Calculated properties

DFT (r2SCAN) predicts that Bi2MgS4 (space group C2/m) has an elastic stiffness constant C46 of 0.9 GPa.

DFT (r2SCAN) predicts that Ca2Mg12Ga7 (space group P-3) (remark: metallic, and in good metals electrons carry most of the heat) has a bulk/shear modulus ratio of 1.70, a speed of longitudinal sound waves of 5.01 km s⁻¹, a transverse sound velocity of 2.87 km s⁻¹, a Debye-averaged speed of sound of 3.19 km s⁻¹, a characteristic Debye temperature Θ of 344 K and a minimum lattice thermal conductivity κ_min of 0.78 W/(m·K).